DFT results

[PBEsol] LiAg3 [P63/mmc], (0001) surface, 11.7 Å film: computed bandgap energy = 0.00 eV
[LDA] rhombohedral TaSiC2(11-20) slab [R3m], 4.8 Å thick layer: vacuum work function = 4.62 eV
[LDA] rock-salt LaTe(110) slab [Fm-3m], 9.0 Å thick layer (remark: doubtful): DOS within ~0.2 eV of EF = 0.759 states/eV per atom
[PBEsol] fluorite-type NiSi2(111) slab, 12.4 Å thick layer: DOS at the Fermi level = 0.334 states/eV per atom
[PBEsol] monoclinic NiPtGeSi(010) slab [P2_1/m], 5.3 Å thick layer: DOS within ~0.2 eV of EF = 0.564 states/eV per atom
[HSE06] monoclinic WO3 [P2_1/c], N_O center (site 2 of 3), 8.33% N doping: computed highest occupied to lowest unoccupied eigenvalue gap = 0.673 eV, total magnetic moment per cell = 1 Bohr magnetons, max. atomic spin moment ms = 0.570 Bohr magnetons
[PBEsol] CaPbTi2O6 [Pmm2] (remark: doubtful): reciprocal of the direction-averaged inverse hole effective mass = 1.385 m0
[PET-OMat-S (machine-learned potential)] monoclinic Al3InNAs3 [Cm], neutral V_As center (site 1 of 2), 32 atoms per supercell, pure elements as reference: E_f = 2.22 eV
[PBEsol] cristobalite-type BPO4, Sn_P center, on 1 of 5 sublattice sites: substitution energy = 5.81 eV
[LDA+U] monoclinic VTaO5(010) slab [P2_1/m], 5.6 Å thick layer: CBM depth below vacuum = 4.85 eV
[r2SCAN] hexagonal NbVC2 [P-6m2], neutral Nb_V center, supercell size: 36 atoms (remark: doubtful): total magnetic moment per cell = 9.082 Bohr magnetons
[r2SCAN] trigonal MoVN2 [P-3m1], neutral v_N center, supercell size: 36 atoms: DOS within ~0.4 eV of EF = 0.469 states/eV per atom
[PBE] tetragonal Si3C2Ge [I-4m2], B_C center, on 1 of 10 sublattice sites: cell parameter a = 3.284 angstrom, c = 15.07 angstrom, average nearest-neighbor distance at the 4-coordinate dopant site = 1.989 angstrom, lattice volume change on a per-atom basis = 1.319 %
[r2SCAN] Ti3Ta3C4Si2 [P3m1], neutral C vacancy (site 3 of 4), 48-atom cell, from the pure elements (remark: doubtful: it includes the strain energy of another functional's geometry): E_f = 2.33 eV
[PBE] orthorhombic Ti4PbSnBa2O12 [Amm2]: mass per unit volume = 5.661 g/cm3, mean nearest-neighbour distance = 2.010 angstrom, cell parameter a = 7.725 angstrom, unit cell dimension b = 7.708 angstrom, c = 9.695 angstrom, avg. distance from Pb to its 4 NNs = 2.514 angstrom
[optB88-vdW] pyrite-type PdSe2, neutral V_Se center, supercell size: 24 atoms: DOS within ~0.4 eV of EF = 0.580 states/eV per atom